DFT results

According to r²SCAN, BaIrO<sub>3</sub> (R-3m) has a distance between the nearest iridium and oxygen atoms of 2.01 Å and a distance between the nearest barium and oxygen atoms of 2.89 Å.
At the r²SCAN level, TaPd4In (C2/m) shows a d<sub>NN</sub>(Pd–Pd) of 2.73 Å, a distance between the nearest tantalum and palladium atoms of 2.73 Å and a distance between the nearest palladium and indium atoms of 2.80 Å.
At the r²SCAN level, YV<sub>2</sub>Ru<sub>2</sub> (I4/mmm) shows a distance between the nearest vanadium and ruthenium atoms of 2.43 Å and a distance between the nearest yttrium and ruthenium atoms of 3.19 Å.
According to r2SCAN+rVV10, Ba<sub>2</sub>SnBiP (P2<sub>1</sub>/m) has a distance between the nearest tin and phosphorus atoms of 2.52 Å, a distance between the nearest tin and bismuth atoms of 3.00 Å and a distance between the nearest barium and phosphorus atoms of 3.04 Å.
According to r²SCAN, Mg3Rh2Au (P4/mmm) has a distance between the nearest magnesium and rhodium atoms of 2.66 Å and a distance between the nearest magnesium and gold atoms of 2.80 Å.
According to r²SCAN, LaGaPoO<sub>6</sub> (P-31c) has a distance between the nearest gallium and oxygen atoms of 1.99 Å, a distance between the nearest polonium and oxygen atoms of 2.04 Å and a distance between the nearest lanthanum and oxygen atoms of 2.46 Å.
According to r2SCAN+rVV10, ordered Rb<sub>0.8</sub>K<sub>0.2</sub>At (Immm) has a distance between the nearest potassium and astatine atoms of 3.62 Å and a distance between the nearest rubidium and astatine atoms of 3.70 Å.
At the r2SCAN+rVV10 level, 6H-PbI<sub>2</sub> shows a distance between the nearest lead and iodine atoms of 3.24 Å.
At the r²SCAN level, CaPd<sub>2</sub>In<sub>2</sub> (P4/nmm) shows a distance between the nearest palladium and indium atoms of 2.59 Å and a distance between the nearest calcium and palladium atoms of 3.36 Å.
According to r2SCAN+rVV10, Tb7MnBr12 (R-3) has a distance between the nearest terbium and manganese atoms of 2.64 Å and a distance between the nearest terbium and bromine atoms of 2.82 Å.
According to r²SCAN, Fe<sub>2</sub>Rh<sub>3</sub>Al (Cmmm) has a distance between the nearest rhodium and aluminum atoms of 2.57 Å and a distance between the nearest iron and rhodium atoms of 2.58 Å.
At the r²SCAN level, Mg4Pt2InAl (P-6m2) shows a distance between the nearest platinum and aluminum atoms of 2.60 Å, a distance between the nearest platinum and indium atoms of 2.60 Å and a distance between the nearest magnesium and platinum atoms of 2.77 Å.
According to r²SCAN, CaY<sub>2</sub>Zn<sub>6</sub> (P6/mmm) has a d<sub>NN</sub>(Zn–Zn) of 2.55 Å, a distance between the nearest yttrium and zinc atoms of 3.12 Å and a distance between the nearest calcium and zinc atoms of 3.13 Å.
At the r²SCAN level, LaRh3Al2 (P6/mmm) shows a distance between the nearest rhodium and aluminum atoms of 2.48 Å and a distance between the nearest lanthanum and aluminum atoms of 3.29 Å.
According to r²SCAN, VPd<sub>9</sub>Cu<sub>2</sub> (P4/mmm) has a distance between the nearest palladium and copper atoms of 2.70 Å, a d<sub>NN</sub>(Pd–Pd) of 2.72 Å and a distance between the nearest vanadium and palladium atoms of 2.72 Å.
According to r²SCAN, Fe<sub>2</sub>CoAlC (P4/mmm) has a distance between the nearest cobalt and carbon atoms of 1.89 Å, a distance between the nearest iron and carbon atoms of 1.89 Å and a distance between the nearest iron and aluminum atoms of 2.67 Å.